Calculated properties

When rhombohedral As1 B5 P1 Sb3 (R3m, rhombohedral) (ε_biax = +1.5% in the (10-10) plane, all other strains zero) is calculated with CHGNet 0.3.0 (machine-learned potential), the lowest q = 0 optical phonon frequency ν_opt (minus sign if imaginary) is 47.34 cm-1. When orthorhombic Bi1 Nb1 O4 (Pbcn, orthorhombic) (constrained to the BiVO₄ lattice) is calculated with r2SCAN, the lowest q = 0 optical phonon frequency ν_opt (minus sign if imaginary) is -67.48 cm-1, the ⟨ε∞⟩ is 5.893 and the mean long-wavelength refractive index is 2.428. When tetragonal Ag1 La1 O1 (P4/nmm, tetragonal) is calculated with LDA, the lowest q = 0 optical phonon frequency ν_opt (minus sign if imaginary) is 44.38 cm-1. When tetragonal Au2 Ge1 La1 Zn1 (I-4m2, tetragonal) is calculated with PBEsol, the lowest q = 0 optical phonon frequency ν_opt (minus sign if imaginary) is 37.15 cm-1. When cubic ordered Ti₀.₅Zr₀.₅Zn (Fm-3m, cubic) is calculated with HSE06, the lowest q = 0 optical phonon frequency ν_opt (minus sign if imaginary) is 170.5 cm-1. When rhombohedral ordered Ge₀.₈Sn₀.₂Te (R-3m, rhombohedral) is calculated with PBEsol, the lowest q = 0 optical phonon frequency ν_opt (minus sign if imaginary) is -64.48 cm-1. When monoclinic Co1 Sn3 Y2 (Cm, monoclinic) is calculated with PET-OMat-S (machine-learned potential), the lowest q = 0 optical phonon frequency ν_opt (minus sign if imaginary) is 68.85 cm-1. We ran PET-OMat-S+D3(BJ) (machine-learned potential) on trigonal Al3 Ga3 S3 Se2 Te1 (P31m, trigonal) and found that its lowest q = 0 optical phonon frequency ν_opt (minus sign if imaginary) is 63.60 cm-1. We ran PET-OMat-S (machine-learned potential) on orthorhombic In2 S1 Se2 (Imm2, orthorhombic) and found that its lowest q = 0 optical phonon frequency ν_opt (minus sign if imaginary) is 56.17 cm-1, its directionally averaged lattice thermal conductivity κL at 300 K is 2.435 W/(m·K) and its Tr(κL)/3 at 300 K with zero isotopic mass variance is 2.461 W/(m·K). When rhombohedral As3 In5 N1 Sb1 (R3m, rhombohedral) (at a pressure of 1 GPa) is calculated with SevenNet-0 (machine-learned potential), the lowest q = 0 optical phonon frequency ν_opt (minus sign if imaginary) is 17.92 cm-1. When orthorhombic C2 N2 V3 Zr1 (Pmmm, orthorhombic) is calculated with PET-OMAD-S (machine-learned potential), the lowest q = 0 optical phonon frequency ν_opt (minus sign if imaginary) is -173.2 cm-1. When zircon-type HfSiO₄ (ε_biax = +2% in the (001) plane) is calculated with r2SCAN, the lowest q = 0 optical phonon frequency ν_opt (minus sign if imaginary) is 154.3 cm-1, the ⟨ε∞⟩ is 3.689, the mean long-wavelength refractive index is 1.921 and the double refraction (ne − no) is 0.066. As measured, unstrained HfSiO4 (phase not stated) has an electronic permittivity of 3.8.